DFT results

HSE predicts that a CsKS(100) slab in P4/nmm, No. 129 (7.6 Å thick film) has a mean nearest-neighbour (NN) spacing of 3.138 Å, a distance between the top and bottom atomic planes of the slab of 6.516 Å and a shortest interatomic distance d<sub>min</sub> of 2.956 Å. r²SCAN predicts that a neutral vacancy on the Hf sublattice (next to 4 C and 2 N) in Hf<sub>5</sub>CN<sub>4</sub> in I4/mmm, No. 139 (50-atom cell, μ<sub>i</sub> = μ<sub>i</sub>(pure element)) has an energy of formation of 4.77 eV. r²SCAN predicts that a neutral Sr vacancy in SrCaCuGe2Si in Fmmm (24-atom cell) has a DOS within ~0.4 eV of E<sub>F</sub> of 0.297 states/eV per atom. AM05 gives N substituting for Se (site 2 of 4) in Zn2SSe in Pm (1 in 8) (remark: doubtful: it includes the strain energy of another functional's geometry) a ΔE<sub>sub</sub> of 2.43 eV. HSE gives an ordered ScAs<sub>0.5</sub>Sb<sub>0.5</sub>(11-20) slab in R-3m, No. 166 (7.9 Å thick film) (remark: doubtful: it includes the strain energy of another functional's geometry) a γ<sub>surf</sub> of 1.21 J m⁻². GGA-PBEsol predicts that a neutral vacancy on the Al sublattice (site 2 of 2) in AlB<sub>2</sub>P<sub>3</sub> in P3m1, No. 156 (periodic cell with 36 atoms) has a DOS within ~0.4 eV of E<sub>F</sub> of 0.138 states/eV per atom. r²SCAN predicts that In substituting for Zn (site 1 of 3) in Mg2Zn5O7 in C2/m (1 in 15) has a calculated maximum bandgap in the neighbourhood of the Fermi energy of 2.000 eV and a calculated HOMO-LUMO energy gap ΔE<sub>HL</sub> of 0.000 eV. HSE predicts that a Sc<sub>5</sub>RhGa<sub>4</sub>(110) slab in P4/mmm, No. 123 (9.3 Å thick film) has a calculated bandgap energy of 0.00 eV. GGA-PBEsol gives a CaYRh<sub>4</sub>Sn<sub>2</sub>(11-20) slab in P-6m2, No. 187 (11.1 Å thick film) a DOS within ~0.2 eV of E<sub>F</sub> of 0.708 states/eV per atom. LDA predicts that W<sub>4</sub>Ta<sub>7</sub>Mo<sub>5</sub> in P-43m, No. 215 (remark: doubtful) has a 193 nm refractive index of 0.940. GGA-PBEsol gives a neutral B interstitial in Nb2FeB2 in P4/mbm (30-atom cell, from the pure elements) an energy of formation of 0.69 eV. PBEsol+DMFT predicts that a slab model of the (101) surface of CrAl<sub>4</sub> (~12 Å slab cut parallel to {215} of the tetragonal parent structure, with Ga occupying the outermost Al sites) has a largest long-lived d-shell local moment in the paramagnetic state of 2.672 μB and a maximum instantaneous local moment of a d shell of 3.161 μB. GGA-PBEsol gives a NpAu<sub>2</sub>Si<sub>2</sub>(100) slab in I4/mmm, No. 139 (8.3 Å thick film) a DOS within ~0.2 eV of E<sub>F</sub> of 1.585 states/eV per atom, a spin polarization near the Fermi level of 79.71 % and a highest spin moment of any atom of 4.006 μB. GGA-PBEsol gives an ordered Mg<sub>0.4</sub>Zn<sub>0.6</sub>Se(100) slab in I-4m2, No. 119 (6.1 Å thick film) a CBM depth below vacuum of 3.75 eV. GGA-PBEsol predicts that a La<sub>3</sub>PdSn<sub>3</sub>Ge<sub>2</sub>(10-10) slab in P-62m, No. 189 (19.8 Å thick film) (remark: doubtful: the reference from which the result counts may be unsound) has a γ<sub>surf</sub> of 0.75 J m⁻². PET-OMat-S (machine-learned potential) gives orthorhombic IrNiPd4 in Amm2, no. 38 a ΔE<sub>f</sub> of 0.11 eV atom⁻¹.